NpCu<sub>2</sub>Ge<sub>2</sub> (100) (I4/mmm), d<sub>slab</sub> = 6.0 Å by DFT-PBEsol → mean NN distance 2.501 angstrom, distance between the top and bottom atomic planes of the slab 4.342 angstrom, separation of the closest pair of atoms 2.353 angstrom
RuO2 (P42/mnm), (100) surface, 8.9 Å film by DFT-r2SCAN → mean NN distance 1.915 angstrom, distance between the top and bottom atomic planes of the slab 8.654 angstrom, separation of the closest pair of atoms 1.891 angstrom
NbPd (101) (P4/mmm), d<sub>slab</sub> = 6.9 Å by DFT-r2SCAN → mean NN distance 2.757 angstrom, distance between the top and bottom atomic planes of the slab 4.588 angstrom, separation of the closest pair of atoms 2.733 angstrom
In<sub>3</sub>AsSb<sub>2</sub> (100) (Cmc2<sub>1</sub>), d<sub>slab</sub> = 8.7 Å by DFT-r2SCAN → mean NN distance 2.799 angstrom, distance between the top and bottom atomic planes of the slab 6.369 angstrom, separation of the closest pair of atoms 2.665 angstrom